Calculated properties

K2SeBr6 [Fm-3m], ε_[111] = -1%, uniaxial
functional: PBE
total energy per atom referenced to zero strain: 0.241 meV/atom
uniaxial normal stress (compression negative): -0.174 GPa

LiRh3 [Imm2], +1.6% biaxial strain in the (100) plane
functional: PET-MAD-S 1.6 (machine-learned potential)
total energy per atom referenced to zero strain: 6.856 meV/atom
average in-plane normal stress (+ tensile, − compressive): 5.058 GPa

TiSiC2 [P3m1], uniaxial ε_[11-20] = -2.4%, ε_⊥ = 0
functional: PBEsol
total energy per atom referenced to zero strain: 8.026 meV/atom
uniaxial normal stress (compression negative): -8.719 GPa

GeSi2 [P-3m1], -2% biaxial strain in the (0001) plane
functional: Tersoff (force field)
total energy per atom referenced to zero strain: 11.01 meV/atom
average in-plane normal stress (+ tensile, − compressive): -4.330 GPa

LiF2H [R-3m], (0001) in-plane biaxial strain of -1%
functional: PBE+D3(BJ)
total energy per atom referenced to zero strain: 0.488 meV/atom
average in-plane normal stress (+ tensile, − compressive): -0.910 GPa

HfZrTi2O8 [C222], -0.75% biaxial strain in the (001) plane
functional: PET-OMat-S (machine-learned potential)
total energy per atom referenced to zero strain: 0.882 meV/atom
average in-plane normal stress (+ tensile, − compressive): -1.450 GPa

AlB2P3 [P3m1], ε_[0001] = +0.5%, uniaxial
functional: PBE
total energy per atom referenced to zero strain: 0.323 meV/atom
uniaxial normal stress (compression negative): 1.487 GPa

ZrS2, two-dimensional (2D) nanosheet, uniaxially strained by +1% along a shortest lattice vector
functional: PBE
total energy per atom referenced to zero strain: 0.808 meV/atom
σ_2D (uniaxial, tensile positive): 0.702 N/m

SrCaTi2O6 [Cmmm], (001) in-plane biaxial strain of -1%
functional: SevenNet-l3i5 (machine-learned potential)
total energy per atom referenced to zero strain: 2.174 meV/atom
average in-plane normal stress (+ tensile, − compressive): -2.927 GPa

51R-SiC, uniaxial ε_[0001] = +1.5%, ε_⊥ = 0
functional: MACE-MPA-0 (machine-learned potential)
total energy per atom referenced to zero strain: 3.882 meV/atom
uniaxial normal stress (compression negative): 7.734 GPa

GaP [R-3m], (0001) in-plane biaxial strain of +1.5%
functional: r2SCAN
total energy per atom referenced to zero strain: 5.358 meV/atom
average in-plane normal stress (+ tensile, − compressive): 2.736 GPa

ordered W0.25Mo0.75S2 [Pmm2], (010) in-plane biaxial strain of -1.2%
functional: PET-OMat-S+D3(BJ) (machine-learned potential)
total energy per atom referenced to zero strain: 4.076 meV/atom
average in-plane normal stress (+ tensile, − compressive): -3.209 GPa

Sr2TiNbO6 [P4/mmm], (001) in-plane biaxial strain of +1.5%
functional: SevenNet-0 (machine-learned potential)
total energy per atom referenced to zero strain: 5.607 meV/atom
average in-plane normal stress (+ tensile, − compressive): 4.481 GPa

CdHgSe2 [R3m], -3% biaxial strain in the (0001) plane, other dimensions held
functional: PBE+D3(BJ)
total energy per atom referenced to zero strain: 20.36 meV/atom
average in-plane normal stress (+ tensile, − compressive): -3.822 GPa

ZrTi2N3 [Immm], (001) in-plane biaxial strain of -2%
functional: MACE-MPA-0 (machine-learned potential)
total energy per atom referenced to zero strain: 12.07 meV/atom
average in-plane normal stress (+ tensile, − compressive): -9.413 GPa

BaSrHfTiO6 [F-43m], (110) in-plane biaxial strain of +2.4%
functional: PET-OMat-S (machine-learned potential)
total energy per atom referenced to zero strain: 12.85 meV/atom
average in-plane normal stress (+ tensile, − compressive): 5.595 GPa

InScO3 [C2/m], (010) in-plane biaxial strain of +1%
functional: PET-OMAD-S (machine-learned potential)
total energy per atom referenced to zero strain: 2.151 meV/atom
average in-plane normal stress (+ tensile, − compressive): 2.736 GPa

WMoCuAl5 [P4/mmm], -0.8% biaxial strain in the (001) plane
functional: PBE
total energy per atom referenced to zero strain: 2.495 meV/atom

VPbS2 [P63/mmc], (11-20) in-plane biaxial strain of -1%
functional: rev-vdW-DF2
total energy per atom referenced to zero strain: 2.353 meV/atom
average in-plane normal stress (+ tensile, − compressive): -1.915 GPa

anatase-type ZrO2, ε_[001] = -1.5%, uniaxial
functional: WC
total energy per atom referenced to zero strain: 1.298 meV/atom
uniaxial normal stress (compression negative): -1.915 GPa

ordered Hf0.5Ti0.5Si2 [Amm2], under biaxial strain of -1.5% in the (010) plane, other dimensions fixed
functional: PET-OMAD-S (machine-learned potential)
total energy per atom referenced to zero strain: 6.488 meV/atom
average in-plane normal stress (+ tensile, − compressive): -4.813 GPa

ordered WSe0.5Te1.5 [P3m1], (0001) in-plane biaxial strain of +1.2%
functional: rVV10
total energy per atom referenced to zero strain: 3.404 meV/atom
average in-plane normal stress (+ tensile, − compressive): 1.771 GPa

LaBiFe2O6 [R3], -3% biaxial strain in the (11-20) plane
functional: PET-OMat-S+D3(BJ) (machine-learned potential)
total energy per atom referenced to zero strain: 16.85 meV/atom
average in-plane normal stress (+ tensile, − compressive): -7.517 GPa

Sc3Ga5BAl3N12 [P31m], -1% biaxial strain in the (10-10) plane
functional: PET-MAD-S 1.6 (machine-learned potential)
total energy per atom referenced to zero strain: 2.450 meV/atom
average in-plane normal stress (+ tensile, − compressive): -3.488 GPa